crystal  space group  system  functional  remark  result
niobium nitride (NbN)  Fm-3m  compressive loading in the [110] direction, uniaxial stress state  RPBE  in r2SCAN the structure is unstable, or nearly so, even before it's strained  compressive Cauchy stress at a compressive strain of 6.8% 15.2 GPa; compressive Cauchy stress at a compressive strain of 7% 14.5 GPa; compressive Cauchy stress at a compressive strain of 8% 12.9 GPa
aqueous ligand substitution [Zr(OH)4(H2O)2] + C6H6O → [Zr(C6H5O)(OH)3(H2O)2] + H2O  -  ligand, in any protonation state: phenolate  ωB97M-V/SMD//B3LYP-D4 with 12 explicit outer waters plus a DLPNO-CCSD(T) correction found without them  not checked against measurements, and ωB97M-V/SMD's mean absolute error on binding constants is 2.5 log units  log_10 K (25 °C) 3.6
aqueous [Pb(C3H2O4)(OH)(H2O)4]⁻  -  pentagonal pyramidal, singlet, ligand bound by 1 carboxyl O; ligand, in any protonation state: malonate  ωB97M-V/SMD//B3LYP-D4 with 12 explicit outer waters  -  total charge on the outer waters from IAO population analysis -0.32 e
beta-Si3N4  P63/m  Pd on Si's site, charge +1, spin 1/2, about Cs symmetry, nucleus: Pd with 4 N at 1.83 to 1.98 Å, part of the defect and with the most spin  DD-PBE0 on HSE06 geometries  transition-metal guests' couplings missed their lab check; the orbital term is left out, and may be large  anisotropic hyperfine parameter b for ¹⁰⁵Pd (A∥ = a + 2b) 18.9 MHz
interstitial In near the interface of amorphous Al2O3 on amorphous InGaZn4O7  -  0.7 Å into the amorphous InGaZn4O7 from interface 2, bonded to 5 O at charge +3, bonded to 5 O at charge +1  TASK  one site in one model; the glass itself may hold the carrier; includes a wider rearrangement of the stack; the defect moves or rebonds away from this site; not converged with the cell's size; the same calculation in HSE06 missed its lab check  (+3/+1) charge transition level above the a-InGaZn4O7 VBM 2.15 eV
the reaction SiH3N(CH3)2* → N(CH3)2* + SiH3* on Si-terminated TaSi2(10-12) precovered with 3.9 N(CH3)2 per nm²  -  1.53 nm² cell  optB88-vdW//rev-vdW-DF2  the same calculation in rev-vdW-DF2 missed its lab check on clean surfaces' barriers; the barrier may be far too high, as the path may not begin at the reactant's lowest pose; the layer rearranges into a higher form than its reference, and a lower one may exist; a lower path, on which other bonds change too, may exist  ETS relative to the gas-phase reactant 0.80 eV
zircon (ZrSiO4)  -  V_{Zr} defect, total magnetic moment 1 μB for q = +1 and 0 μB for q = 0  DD-r2SCAN  the carrier changes its orbital on the way; such barriers missed their lab check, and real ones can be far lower  Marcus-theory energy barrier to hole capture, initial charge 0 0.02 eV
perovskite KTaO3 with 1 Nb for Ta in 8 formula units  -  stress-free, space group R3m, pseudocubic axes a ≤ b ≤ c  PBEsol on r2SCAN+rVV10 geometries  not checked against measurements  mean Born effective charge Z*aa of K 1.15 e; average Born effective charge of K along the b axis 1.15 e; mean potassium Born dynamical charge along c 1.15 e; mean Born effective charge Z*aa of Ta 8.78 e; average Born effective charge of Ta along the b axis 8.78 e; mean tantalum Born dynamical charge along c 8.78 e